DFT results

DFT-r2SCAN run on Y₃Zr₇Ir₄ in C2/m, 193Ir Mössbauer parameters finished: ⟨δ⟩ relative to Ir metal = 2.39 mm/s
DFT-r2SCAN run on Nb₃MoIr₄ in Pmmm, 193Ir Mössbauer parameters finished: ⟨δ⟩ relative to Ir metal = 1.07 mm/s
DFT-r2SCAN run on Bi₂CuIrO₆ in P-1, 193Ir Mössbauer parameters finished: ⟨δ⟩ relative to Ir metal = -0.98 mm/s
DFT-r2SCAN run on Mn₂RhIr₉ in P4/mmm, 193Ir Mössbauer parameters finished: ⟨δ⟩ relative to Ir metal = 0.37 mm/s